Calculated properties

Calculations on TaNbN₂ (space group Pmma) with PET-OMat-S (machine-learned potential) yield a formation energy of -1.09 eV/atom. With PBEsol, we obtain for CoZnOTe (space group P3m1) a formation energy of -0.18 eV/atom. Calculations on CoPtPdNi (space group Pmmm) with PBEsol yield a formation energy of -0.01 eV/atom. With PBEsol, we obtain for Ti2HfSiS8 (space group Pmma) (2 + 2 superlattice) a formation energy of -1.08 eV/atom. With PET-OMat-S+D3(BJ) (machine-learned potential), we obtain for a free-standing 2D crystal of BiSbSe₂Te a formation energy of -0.18 eV/atom. With PBE, we obtain for Sc₂Ta₂AuAg (space group Cm) a formation energy of -0.09 eV/atom. Calculations on InAlSb₂ (space group R3m) with PBE+D3(BJ) yield a formation energy of -0.06 eV/atom. With PBE, we obtain for CsAuO (space group Cmcm) a formation energy of -0.82 eV/atom. Calculations on HfZr₃N₄ (space group Cmmm) with LDA (remark: doubtful: it includes the strain energy of another functional's geometry) yield a formation energy of -2.17 eV/atom. With LAK, we obtain for KInOSe (space group Pmm2) (remark: doubtful: it includes the strain energy of another functional's geometry) a formation energy of -1.31 eV/atom. With rev-vdW-DF2, we obtain for ZrSnS₂Se₂ (space group P3m1) a formation energy of -1.01 eV/atom. With PBE, we obtain for W₃Re (space group P4₂/mmc) a formation energy of 0.12 eV/atom. Calculations on GeSnO₄ (space group P2₁/m) with PBE (remark: doubtful: it includes the strain energy of another functional's geometry) yield a formation energy of -1.54 eV/atom. Calculations on Pb2CGe (space group P63mc) with LDA yield a formation energy of 1.08 eV/atom. With PBE, we obtain for Zr₂TaTiSi₄ (space group Pm) (periodic 1/1 multilayer) a formation energy of -0.77 eV/atom. Calculations on Ni₂Pd₂SiGe₃ (space group Pm) (periodic 1/1 multilayer) with WC (remark: doubtful: it includes the strain energy of another functional's geometry) yield a formation energy of -0.44 eV/atom. Calculations on Al₄PAs₂Sb (space group Amm2) with PET-OMAD-S+D3(BJ) (machine-learned potential) yield a formation energy of -0.28 eV/atom. Calculations on Zr₂S₃Te (space group C2) with PBE yield a formation energy of -1.13 eV/atom. With PET-OMAD-S (machine-learned potential), we obtain for Hf5Ti5Nb2 (space group Pc) (2 + 2 superlattice) a formation energy of 0.07 eV/atom. Calculations on FeRuCo3Ni3 (space group P-4m2) (1 + 1 superlattice) with PET-OMat-S (machine-learned potential) yield a formation energy of 0.05 eV/atom. Calculations on CaSrSi (space group Pnma) with LDA (remark: doubtful: it includes the strain energy of another functional's geometry) yield a formation energy of -0.41 eV/atom. With PBEsol, we obtain for La2Br3Cl3 (space group P-6) (1 + 1 superlattice) a formation energy of -2.35 eV/atom. Calculations on ZrTiSi₂ (space group Pmc2₁) (periodic 4/4 multilayer) with WC (remark: doubtful: it includes the strain energy of another functional's geometry) yield a formation energy of -0.89 eV/atom. Calculations on In₄Sb₃P (space group P4̄3m) with PET-OMAD-S (machine-learned potential) yield a formation energy of -0.08 eV/atom.